Calculated properties

formula  symmetry  theory  ΔEf [eV atom⁻¹]
KTl3In2I6  C2/m  r2SCAN+rVV10  -0.79
CuNiSi  P2_1/m  r²SCAN  -0.23
Tl2Cr2TeS6  C2/m  r²SCAN  -0.61
RbClF6  R-3  r²SCAN  -1.28
antiperovskite AlDy3C  -  r²SCAN  -0.53
NaCeC2O6  Pmc2_1  r2SCAN+U  -2.39
Tb2SmK3O6  C2/m  r²SCAN  -2.98
C4H14Cl2N2  P2_1/c  r2SCAN+rVV10  -0.41
Ba2N2Te  C2/m  r2SCAN+rVV10  -1.24
Pt3La2GeSi4  P-4m2  r²SCAN  -1.03
C16H15ClN2O2S  P-1  r2SCAN+rVV10  -0.18
LiBiMnCl6  P-31c  r2SCAN+U+rVV10  -1.49
In4Mg15Ca  P4/mmm  r²SCAN  -0.09
MnMgLa2Sr2O8  C2/m  r2SCAN+U  -3.15
Sb3O4F  Cc  r²SCAN  -1.57
In3MgY4  I4/mmm  r²SCAN  -0.52
Sn2Ca3N2  P2_1/m  r²SCAN  -0.76
LaAu5Zn  I-4m2  r²SCAN  -0.54
Sc4Ti2N3S3  C2/c  r²SCAN  -1.99
Am2O2(SO4)  C2/c  r²SCAN  -2.60
MgTl3Li3Br8  R-3m  r2SCAN+rVV10  -1.38
ZrCu2TeSeS  C2/m  r²SCAN  -0.85
Cu2NiLa2  C2/m  r²SCAN  -0.22
Lu2PtSi  Amm2  r²SCAN  -1.11
In2ScNaBr6  R3  r2SCAN+rVV10  -1.42
PtBa4As  I4/mcm  r²SCAN  -0.86
C7H10O6  P2_1  r2SCAN+rVV10  -0.59
WKRbS4  P2_1/m  r2SCAN+rVV10  -1.15
MgKAsI6  P312  r2SCAN+rVV10  -0.83
Al2NiMn  P4/mmm  r²SCAN  -0.49
NaTl3Np2Te6  C2/m  r2SCAN+rVV10  -0.85
TiCrCo2  P4/mmm  r²SCAN  -0.20